Computed values

When LuAu3Al7 (R-3c) (r2SCAN structure) is calculated with r2SCAN + spin-orbit coupling + Boltzmann transport with a constant mean free path (remark: the same calculation in r2SCAN missed its lab check; so anisotropic that a polycrystal's value can lie far from the mean), the Hall carrier density at 295 K from the absolute value of the average Hall coefficient is 0.707 ×10²² cm⁻³ and the μH/λ at 295 K (mean free path λ in nm) is 2.95 cm²/(V s).
When gaseous [InCl3]2 (name: indium trichloride dimer) is calculated with ωB97M-V//ωB97X-D3(BJ), the energy of the optimised cation relative to the vertically ionised molecule is -1.56 eV and the anion energy change on optimisation from the neutral molecule's geometry is -1.51 eV.
We ran r2SCAN-D4/SMD//B3LYP-D4 on the aqueous cleavage of the Si-O bond of Si(OH)F2-OSiH3 (a cluster model of SiO2) by water (helped by NH4⁺) (3 further explicit waters, etchant at 1 mol/L, associative path) (remark: this method missed its lab check) and found that its overall free-energy barrier ΔG‡ (25 °C, largest climb from the reactants or any earlier minimum) is 44.4 kJ/mol and its log10(k_Eyring/s⁻¹) per bond at 25 °C with 1 mol/L etchant is 5.0.
When a Br atom (bonded to Hf; one of 4 alike) of intact adsorbed HfBr4 on amorphous SiO2 with 4.1 Si-CH3 per nm² (coverage 0.69 per nm²) is calculated with PBEsol ΔSCF on r2SCAN+rVV10 geometries (remark: its lab check passed, but had no case like this; one small patch, and a learned potential made the glass), the Br 3d5/2 core ionization energy (relative to the vacuum level of the surface with no adsorbate, calibrated using one experimental peak) is 73.44 eV.
We ran DFT (r2SCAN) on the Zr adatom on Al-terminated D023 Al3Zr(112) (ideal cut, lowest-energy termination) (remark: not checked against measurements; may include the magnetism of the slab's underside; uses lower magnetic states in which it wasn't relaxed) and found that its attempt frequency ν0 (Vineyard) along [-110] is 12 THz and its imaginary frequency at the top of the migration barrier along [-110], given as a positive number is 1.5 THz.
We ran HSE06 on r2SCAN geometries on a Zn atom (bonded to 4 O; 3.37 Å from the defect) at interstitial H (charge -1; as a hydroxyl; nearest metals In at 2.6 Å, Zn at 2.6 Å, Ga at 2.7 Å, In at 2.7 Å and In at 2.7 Å) in amorphous InGaZnO4 (remark: such values missed their lab check; a learned potential made the glass; metals trap two of the electrons, and in HSE06 such forms are almost never as stable as charge +1) and found that its nuclear quadrupole coupling constant C_Q of ⁶⁷Zn is -13.7 MHz.
We ran rev-vdW-DF2 on SiCl2I* → SiClI* + Cl* on the Si-terminated tetragonal MoSi2(112) surface (remark: this method missed its lab check; the saddle has no imaginary mode on a rigid slab) and found that its intrinsic activation energy of the surface step, from the adsorbed reactant is 0.10 eV.
When the etch step (*Si)3Si• + Br2(g) → (*Si)3SiBr + Br(g) (the dangling bond taking Br from Br2) on Si(111), with one H on each top Si atom (1.15 nm² cell) is calculated with HSE06-D3(BJ)//r2SCAN+rVV10 with a CCSD(T) cluster correction (remark: this method missed its lab check on barriers; a lower path may exist; its electronic state is in doubt; no saddle was found; semilocal DFT tends to lower or remove radicals' barriers), the effective activation energy Ea,eff (largest rise from any state to any subsequent state, desorption included) is 0.25 eV.
We ran r2SCAN-D4//ωB97X-D3(BJ) on the dissociative attachment process e + RuClBr2 → Cl + RuBr2⁻ in the gas phase (remark: not checked against measurements) and found that its thermochemical threshold at 0 K is 0.32 eV.
When the reaction HfCl4(g) + SiH2Cl2(g) → Hf(SiHCl2)Cl3(g) + HCl(g) is calculated with PW6B95-D3(BJ)//ωB97X-D3(BJ) (remark: not checked against measurements; the saddle lies below the separated products), the ΔH‡(298 K) relative to separated reactants on the singlet surface is 180.2 kJ/mol.
We ran PBE0-D3(BJ)//ωB97X-D3(BJ) on gaseous Ni(OH)(acac) (name: (acetylacetonato)(hydroxo)nickel) (remark: not checked against measurements) and found that its vertical ionization energy is 8.82 eV, its AEA is 1.05 eV and its anion vertical detachment energy is 1.43 eV.
We ran r2SCAN with HSE06 band edges + a polaron self-interaction correction on Y on Hf's site in HfZrO4 (P21) (an ordered alloy) (remark: a charge may not be stable; this method missed its lab check on levels) and found that its ZPL (e⁻ capture at q = 0) is 4.88 eV, its dFC (electron capture, initial charge state 0) is 1.12 eV, its average vibrational quantum for electron capture by a centre of charge 0 is 52 meV, its lower bound to the Huang-Rhys S factor for electron capture at a centre in charge state 0 is 21.5, its classical barrier for electron capture by multiphonon emission at a center of charge 0 is 3.15 eV and its 300 K emission peak width (FWHM) for capture of a CBM electron by the 0 charge state is 0.65 eV.
When a free pair of neutral beryllium and cesium atoms (lowest state identified, spin-unrestricted SCF) is calculated with scalar-relativistic PBE0 (remark: unlike r2SCAN's), the 2M_S at R = 0.5 Å is 1.
We ran optB88-vdW//r2SCAN+rVV10 on the reaction [C4H9S]* + Mo(C6H6)2 → [C4H9S]Mo(C6H6)* + C6H6 at a full inhibitor layer of butanethiol (bound by BuSH → C4H9S* + ½ H2; 5.6 per nm²), less one molecule per cell, on bare TiN(100) slab (cell footprint 1.78 nm²) (remark: not checked against measurements; from a constrained structure, not a true saddle; the reference layer relaxed to a lower form) and found that its surface reaction barrier starting from the adsorbed state is 3.53 eV.
When the aqueous cleavage of the Si-O bond of Si(OH)-O at a bridgehead of the cage Si(OSiH2O)3SiH (a cluster model of SiO2) by HF with H3O⁺ (associative route in 1 M pre-associated etchant with 3 extra explicit solvent waters) is calculated with r2SCAN-D4/SMD//B3LYP-D4 (remark: this method missed its lab check), the ΔG of the reactant complex vs. separated reactants (25 °C) is 32.4 kJ/mol, the ΔG‡(TS1) vs. separated reactants (Si–F formation + H transfer, 25 °C) is 69.0 kJ/mol, the ΔG(separated reactants → intermediate adduct) at 25 °C is 52.3 kJ/mol, the relative Gibbs energy of TS2 (Si-O cleavage and H transfer, 25 °C, separated reactants = 0) is 50.0 kJ/mol and the Gibbs free energy of the product complex relative to the separated reactants at 25 °C is 4.8 kJ/mol.
We ran scalar-relativistic PBE0 on an isolated pair of neutral Br and Hg atoms (lowest electronic state found, classical scattering by the repulsive part of the potential, by centre-of-mass energy) (remark: not checked against measurements) and found that its momentum transfer cross-section σmt at a collision energy of 100 eV is 5.10 Å², its momentum transfer cross-section σmt at a collision energy of 300 eV is 3.31 Å², its momentum transfer cross-section σmt at a collision energy of 1000 eV is 1.90 Å² and its momentum transfer cross-section σmt at a collision energy of 3000 eV is 1.04 Å².
We ran PBEsol on r2SCAN+rVV10 geometries on a free-standing (101) slab of polar orthorhombic (Pca21) HfO2 with 3 cation layers (polar axis along c, clean surfaces, labeled by the as-cut polarization) (remark: not checked against measurements) and found that its energy of the parent bulk crystal relative to the bulk monoclinic (P21/c) phase is 60.0 meV per cation.
When [Co(NH2OH)(OH)(H2O)4]⁺(aq) (octahedral, quartet, ligand bound by 1 amine N, protonated at O on N; ligand, in any protonation state: hydroxylamine) is calculated with B3LYP-D4/C-PCM with no outer waters, the r(O–H) for the most positive H is 0.971 Å, the ZPE is 400.4 kJ/mol and the CN of Co is 6.
We ran rev-vdW-DF2 on VSi2(10-10) (P6222) (outer planes as cut: Si2/Si/V2/Si at depths of 0.0/0.6/1.3/2.0 Å) (remark: not checked against measurements) and found that its E_vac − EF is 4.56 eV. Experimentally, VSi2 (P6222) has a work function of 3.2 eV (298 K).
When R3m InGaZnO4 with 6.25% of the O atoms replaced by F (3.1×10²¹ cm⁻³) (crystal with Ga and Zn in separate layers, periodic array of neutral dopants, site beside 1 Ga and 3 Zn, at the undoped r2SCAN lattice, site symmetry 3m, no spin-orbit coupling) is calculated with DFT (r2SCAN) (remark: the same calculation in HSE06 missed its lab check; another form is close in energy, and other methods may prefer it), the conductivity effective mass along c (pristine host, rigid-band model, same electron density) is 1.01 m_e and the m*_opt ⊥ c (undoped host, rigid bands, same n) is 0.561 m_e.
We ran PBE0-D3(BJ)//ωB97X-D3(BJ) on the gas-phase dissociative ionization e⁻ + Sn(allyl)2 → Sn(allyl)⁺ + allyl + 2 e⁻ (remark: not checked against measurements) and found that its thermochemical threshold at 0 K is 8.11 eV.
When polar orthorhombic ZrO2 containing Ce on 12.5% of the cation sites in a planar arrangement, adjacent cation planes normal to the b axis being filled in turn (unstressed, Zr28Ce4O64 simulation cell, uniform polarization switching through a tetragonal intermediate structure) is calculated with r2SCAN+rVV10 (remark: not checked against measurements), the barrier height for polarization switching is 21.0 meV per formula unit, the energy difference between the reversed and initial states at fixed dopant positions is -0.2 meV per formula unit and the spontaneous polarization Ps (half the switched charge along c) is 46.1 μC/cm2.
When an intermediate in the gas-phase exchange of ligands between WF6 and TiCl4 to give WClF5 and TiCl3F (singlet state, after bond formation but before bond cleavage) is calculated with ωB97X-D3(BJ), the ΔS(298 K, 1 bar) relative to separated reactants is -146.2 J/(mol K) and the sum of Hirshfeld atomic charges Σq over the fragment from reactant 1 is -0.04 e.
When the reaction 74/7 Ni2Si(s) + Ni(CO)4(g) → 5/7 Ni31Si12(s) + 2 SiO2(s) + 4 C(s) is calculated with r2SCAN+rVV10//rev-vdW-DF2 (remark: this method missed its lab check, putting depositions too far uphill), the electronic reaction energy ΔEr is -10.55 eV, the reaction free energy at 200 °C with each gas at 1 bar is -8.79 eV, the reaction free energy at 300 °C with each gas at 1 bar is -8.45 eV and the reaction free energy at 400 °C with each gas at 1 bar is -8.11 eV.
When an isolated neutral Pt atom (lowest-energy state found with spin polarization allowed) is calculated with scalar-relativistic r2SCAN (remark: lacks spin-orbit coupling, which matters here), the net number of unpaired spins is 2.
When an O atom (bonded to 2 In, 1 Ga and 1 Zn; 2.98 Å from the defect) at an O vacancy (charge +2; the missing O was bonded to 3 In and 1 Zn; nearest metals Zn at 2.1 Å, In at 2.2 Å, In at 2.8 Å, In at 2.9 Å and Ga at 3.1 Å) in amorphous In-Ga-Zn oxide (In:Ga:Zn = 2:1:1) is calculated with DFT (r2SCAN) (remark: not checked against measurements; a learned potential made the glass; includes a lasting rearrangement of the glass; without the cell's charged background, about 0.2 eV higher per unit of positive charge; with the core hole its sign may differ), the O 1s BE shift (initial state only) vs. mean O BE of the defect-free film is 0.07 eV and the O 1s binding energy shift in the initial-state approximation, relative to the same atom without the defect is -0.13 eV.
We ran detailed balance with unit sticking on rev-vdW-DF2 on CH2CCCCH2 adsorbed on the ScSi (010) face terminated by scandium and silicon (c axis shortest, b axis longest) (remark: this method missed its lab check on binding energies) and found that its log10 of the desorption rate constant in s⁻¹ at 200 °C is -17.7, its log10 of the desorption rate constant in s⁻¹ at 300 °C is -11.5 and its log10 of the desorption rate constant in s⁻¹ at 400 °C is -7.2.
We ran ωB97M-V//ωB97X-D3(BJ) on gaseous IrH(acac)(NH2) (acac: acetylacetonate) and found that its ΔEST (triplet minus singlet) is 30.0 kJ/mol.
When H2O adsorbate on NbSi2(10-12), Si-terminated is calculated with rev-vdW-DF2, the shortest O–Nb bond length between adsorbate and surface is 2.44 Å and the length of the O–H bond in the adsorbed state is 0.98 Å.
When gaseous Si(OH) (name: hydroxosilicon) is calculated with B2GP-PLYP-D3(BJ)//ωB97X-D3(BJ) (remark: not checked against measurements), the vertical ionization energy is 6.97 eV, the adiabatic ionization energy (AIE) is 6.59 eV, the EA_vert is 0.23 eV, the AEA is 0.34 eV and the anion vertical detachment energy is 0.45 eV.
When w-Ga0.75Sc0.25N:In with In at 8.33% of cation sites (no applied stress, one quasirandom Ga32Sc12In4N48 supercell, single-domain homogeneous reversal by way of the h-BN-type structure) is calculated with r2SCAN+rVV10 (remark: this method missed its lab check; real films switch at far lower fields), the forward-switching intrinsic Ec, from the steepest gradient of the energy–polarization path is 24.4 MV/cm and the backward intrinsic coercive field (maximum-slope estimate from the switching path) is 24.1 MV/cm.
We ran B3LYP-D4/C-PCM on the first intermediate in the aqueous cleavage of the Si-N bond of Si(NH2)2F-NHSiH3 (a cluster model of silicon nitride) by OH⁻ with N(CH3)4⁺ (3 further explicit waters, etchant at 1 mol/L, its parts already together, associative path; at this point: adduct) and found that its Si–N distance to the leaving group is 1.755 Å, its new Si–O bond length is 1.784 Å and its angle between the newly bound group and the leaving group at the reaction center is 94 °.